monolayer of In2Se3 based on the α-In2Se3 structure, in a form with sixfold metals and the middle anion off-centre, on its own relaxed lattice by LDA (remark: not checked against measurements) -> energy measured from that of the polar configuration -44.20 meV per 5-atom cell
monolayer AlInTe3 in the α-In2Se3 structure with atomic sequence Te–Al–Te–In–Te from bottom to top, the polar form is the one with its fourfold metal below, in a form with sixfold metals and the middle anion centred (AbCaB), on its own relaxed lattice by PBEsol (remark: not checked against measurements; the gap closes away from the polar form, so it's sensitive to the k-mesh) -> energy measured from that of the polar configuration 14.82 meV per 5-atom cell
Ga2S2Se monolayer, α-In2Se3 structure, sulfur-gallium-sulfur-gallium-selenium from the bottom, the polar form is the one with its fourfold metal below, in a form with sixfold metals and the middle anion centred (AbCaB), on its own relaxed lattice by r²SCAN (remark: not checked against measurements) -> energy measured from that of the polar configuration 535.08 meV per 5-atom cell
AlInSe2Te monolayer of the α-In2Se3 structure type, stacked Se-Al-Te-In-Se upward from the bottom, the polar form is the one with its fourfold metal below, in a form with sixfold metals and the middle anion off-centre, on the polar form's lattice by r²SCAN (remark: not checked against measurements) -> energy measured from that of the polar configuration 35.15 meV per 5-atom cell
monolayer AlInSe3 in the α-In2Se3 structure with atomic sequence Se–Al–Se–In–Se from bottom to top, the polar form is the one with its fourfold metal below, in a form with sixfold metals and the middle anion centred (AbCaB), on the polar form's lattice by HSE06 on r2SCAN+rVV10 geometries (remark: not checked against measurements) -> energy measured from that of the polar configuration 353.05 meV per 5-atom cell
an α-In2Se3-type monolayer of Al2S2Se (S-Al-S-Al-Se from the bottom), the polar form is the one with its fourfold metal below, in a form that is polar, but stacked as AbBaC, on its own relaxed lattice by r2SCAN+rVV10 (remark: not checked against measurements) -> energy measured from that of the polar configuration 4.46 meV per 5-atom cell
single-layer α-In2Se3-structured In2SSe2 with atomic planes Se/In/S/In/Se from the bottom up, in a form that is polar, but stacked as AbBaC, on the polar form's lattice by r2SCAN+rVV10 (remark: not checked against measurements) -> energy measured from that of the polar configuration 8.13 meV per 5-atom cell
an α-In2Se3-type monolayer of Al2SSe2 (S-Al-Se-Al-Se from the bottom), the polar form is the one with its fourfold metal below, in a form that is polar, but stacked as AbBaC, on its own relaxed lattice by PBEsol (remark: not checked against measurements) -> energy measured from that of the polar configuration -3.73 meV per 5-atom cell
AlInSeTe2 monolayer of the α-In2Se3 structure type, stacked Te-Al-Se-In-Te upward from the bottom, the polar form is the one with its fourfold metal below, in a form with the polarity reversed, on its own relaxed lattice by LDA (remark: not checked against measurements; the gap closes away from the polar form, so it's sensitive to the k-mesh) -> energy measured from that of the polar configuration 95.77 meV per 5-atom cell
α-In2Se3-type In2SeTe2 monolayer ordered Se-In-Te-In-Te upward, the polar form is the one with its fourfold metal below, in a form with sixfold metals and the middle anion off-centre, on the polar form's lattice by PBEsol (remark: not checked against measurements; rough, as the gap is nearly or fully closed; the gap closes away from the polar form, so it's sensitive to the k-mesh) -> energy measured from that of the polar configuration -24.24 meV per 5-atom cell
In2Te3 monolayer (α-In2Se3 prototype), in a form that is polar, but stacked as AbBaC, on the polar form's lattice by LDA (remark: not checked against measurements; the gap closes away from the polar form, so it's sensitive to the k-mesh) -> energy measured from that of the polar configuration 16.84 meV per 5-atom cell